{"compound": "MoOCl4 + Al(CH3)3 → MoO(CH3)Cl3 + Al(CH3)2Cl (gas-phase ligand exchange)", "method": "PBE0-D3(BJ)//ωB97X-D3(BJ)", "remark": "not checked against measurements", "singlet TS enthalpy at 298 K with respect to the isolated reactants (step 2 of 2) [kJ mol⁻¹]": -41.4}
{"compound": "cyclo[C(CH2CH3)CH2CH2CH2CH2](ads) on Rh(211)", "method": "rev-vdW-DF2", "remark": "this method missed its lab check", "formation energy ΔEf with respect to gaseous CH4 and H2 [eV]": 3.98}
{"compound": "Ni_2 on clean β-Si3N4(0001)", "system": "minimum-energy surface-parallel geometry", "method": "r2SCAN+rVV10", "remark": "the surface is metastable, as it has a lower form", "shortest Ni-Ni internuclear distance in the cluster [Å]": 2.48, "closest contact with a surface N atom [Å]": 1.86, "Q_Bader of the cluster [e]": 0.52, "net Hirshfeld spin moment of the cluster [Bohr magnetons]": 0.1, "energy to detach the cluster from the support with its shape held frozen (positive if bound) [eV]": 7.22}
{"compound": "acid dissociation [WO2(OH)2(H2O)2] ⇌ [WO3(OH)]⁻ + H⁺ + 2 H2O in water", "method": "ωB97M-V/SMD//B3LYP-D4 with 12 explicit outer waters plus a DLPNO-CCSD(T) correction found without them", "remark": "the same calculation in ωB97M-V/SMD missed its lab check; the method's mean absolute error on like measurements is 1.9 log units", "−log₁₀ Ka (T = 25 °C)": 4.2}
{"compound": "RuAl", "space_group": "Pm-3m", "system": "under a constant hydrostatic tension of 2 GPa, in shear on (110) along [001], other stresses relaxed, stress and strain counted from the hydrostatic state", "method": "RPBE", "shear component of the Cauchy stress at an imposed shear strain of 1.4% [GPa]": 1.61, "shear component of the Cauchy stress at an imposed shear strain of 3.5% [GPa]": 3.99, "shear component of the Cauchy stress at an imposed shear strain of 7% [GPa]": 7.70, "shear component of the Cauchy stress at an imposed shear strain of 10.5% [GPa]": 10.9, "shear component of the Cauchy stress at an imposed shear strain of 14% [GPa]": 13.2, "shear component of the Cauchy stress at an imposed shear strain of 17.5% [GPa]": 14.8}
{"compound": "the aqueous conversion of [WO(OH)5]²⁻ (octahedral, doublet) to [WO2(OH)3]²⁻ (trigonal bipyramidal, doublet)", "system": "balanced by liquid water", "method": "r2SCAN-D4/SMD//B3LYP-D4 with no outer waters", "remark": "not checked against measurements", "standard Gibbs energy difference (products − reactants) at 25 °C [kJ mol⁻¹]": 13.3}
{"compound": "amorphous SiO2 (OH/Si = 1/6, modeled as Si36O75H6)", "system": "one Xe atom, in the limiting constriction of one cell, whose centre lies 1.1 Å from the nearest atom of the undistorted network, shortest contact 2.69 Å for Xe···H", "method": "r2SCAN+rVV10", "remark": "not checked against measurements; the glass is a bond-switching model", "energy barrier for permeation from the gas phase to the highest saddle point on the most favourable path through the glass [eV]": 1.35, "migration barrier from the lowest-energy site to the highest saddle point on the most favorable path through the glass [eV]": 1.44, "zero-point contribution to the permeation barrier [eV]": 0.01}
{"compound": "Al3Ta", "space_group": "I4/mmm", "system": "D0_22 structure", "method": "r2SCAN meta-GGA", "remark": "not checked against measurements", "Schottky defect formation energy per formula unit, non-interacting defects [eV]": 6.45, "formation energy of a well-separated antisite pair [eV]": 3.92, "Al Frenkel defect formation energy per pair, non-interacting limit [eV]": 5.80, "Ta Frenkel defect formation energy per pair, non-interacting limit [eV]": 8.64}
{"compound": "O vacancy in a-In2O3", "system": "180-atom model no. 1", "method": "HSE06 (relaxed in HSE06)", "remark": "a learned potential made the glass; not checked against measurements; the RPA puts such levels lower in energy", "E_CBM − ε(+2/0), each charge state in its own ground-state site [eV]": -0.60}
{"compound": "Ne–Hg pair (neutral atoms, isolated)", "system": "lowest state found, referenced to the free atoms", "method": "scalar-relativistic Hartree-Fock", "remark": "not checked against measurements", "energy relative to the separated atoms at R = 2 Å [eV]": 2.213, "energy relative to the separated atoms at R = 2.2 Å [eV]": 1.182, "energy relative to the separated atoms at R = 2.4 Å [eV]": 0.650, "energy relative to the separated atoms at R = 2.6 Å [eV]": 0.364, "energy relative to the separated atoms at R = 2.8 Å [eV]": 0.206, "energy relative to the separated atoms at R = 3 Å [eV]": 0.117}
{"compound": "the gas-phase dissociation Mo(NtBu)(OH)⁺ → Mo(NtBu) + OH⁺", "method": "ωB97M-V//ωB97X-D3(BJ)", "remark": "not checked against measurements; a ground state's spin is unsure", "0 K dissociation energy [eV]": 11.01}
{"compound": "manganese on the Sc sublattice at the Σ5 (310)[001] symmetric tilt grain boundary in L1₂-ordered Al3Sc", "system": "1.89 solutes per nm² of boundary", "method": "LDA + Landauer transport", "remark": "the same calculation in r2SCAN missed its lab check on pure metals' clean boundaries; what a magnetic solute adds depends strongly on the functional; may not be converged", "ΔγGB (specific resistance change from the clean GB) [fΩ m²]": 0.31, "specific resistance [fΩ m²]": 2.08, "average reflection probability R [%]": 54.6, "area-normalized Landauer conductance [×10¹⁵ S/m²]": 0.2631}
{"compound": "wurtzite AlN co-doped with Ca (12.5% of cation sites) and Hf (12.5% of cation sites)", "system": "fully relaxed, single Al36Ca6Hf6N48 SQS, single domain", "method": "DFT (PBEsol)", "remark": "not checked against measurements", "e33 [C/m²]": 2.04, "e31 [C/m²]": -0.69, "e15 [C/m²]": -0.30, "thin-film piezoelectric stress constant e31,f (clamped) [C/m²]": -1.75}
{"compound": "the reaction CH3N(C)CH2CH2NC* → CH3N(C)CH2CHNC* + H* on Al/Co-terminated CoAl(110)", "method": "harmonic transition-state theory on RPBE//rev-vdW-DF2", "log₁₀ of the forward rate constant kf (s⁻¹) at 200 °C": -1.3, "log₁₀ of the forward rate constant kf (s⁻¹) at 300 °C": 1.3, "log₁₀ of the forward rate constant kf (s⁻¹) at 400 °C": 3.1, "common logarithm of the rate constant of the back reaction in s⁻¹ per site, at 300 °C and unit coverages": 2.0}
{"compound": "cation-codoped polar orthorhombic ZrO2 containing Lu (3.12% of cation sites) and Nb (3.12% of cation sites)", "system": "zero stress, single Zr30LuNbO64 SQS cell, homogeneous polarization switching with polar and spacer layers interchanged", "method": "r2SCAN meta-GGA", "remark": "not checked against measurements; another path to the same state is lower", "activation barrier for ferroelectric switching [meV per formula unit]": 73.6}
{"compound": "aqueous oxidation of the Si-Si bond of SiH2(OH)-SiH2BH3⁻ (a cluster model of boron-doped silicon) by peracetic acid", "system": "with 3 extra water molecules treated explicitly, 1 mol L⁻¹ etchant, oxidation via a multistep mechanism", "method": "ωB97M-V/SMD//B3LYP-D4", "remark": "this method missed its lab check", "electronic energy of the reactant complex relative to the isolated reactants [kJ mol⁻¹]": -42.1, "electronic energy of the first transition state (Si-O bond formation) relative to the separated reactants [kJ mol⁻¹]": 28.8, "ΔEel(separated reactants → intermediate adduct) [kJ mol⁻¹]": -14.6, "electronic energy of the second transition state relative to the separated reactants (2 Si-O bonds form, Si-Si breaks and O-O breaks) [kJ/mol]": 46.4, "electronic energy of the post-reaction complex with respect to the separated reactants [kJ mol⁻¹]": -587.4}